Computed values

crystal	symmetry	functional	result
Ni3Au3Te8	R-3m	r2SCAN+rVV10	total DOS at the Fermi energy calculated with SOC 0.59 per eV per atom
RbGeH	P2_1/m	r2SCAN with spin–orbit coupling	SOC-induced valence-band spin splitting 0.00 meV; linear-in-k valence-band spin-splitting parameter 0.00 eV Å; conduction-band spin splitting Δ_c 0.00 meV; linear spin-splitting coefficient of the conduction band 0.00 eV Å